crystal  case  method  remark  isotropic hyperfine interaction with the ²⁹Si nucleus [MHz]  anisotropic ²⁹Si hyperfine constant b (A∥ = a + 2b) [MHz]
4H-carborundum  Auᵢ center, 4H polytype, charge +2, spin 1/2, about Cs symmetry, nucleus: Si with 4 C at 1.84 to 1.89 Å, 1.84 Å from the atom with the most spin, mean of 2 alike  HSE  the isotropic part lacks core polarization  23.6  0.26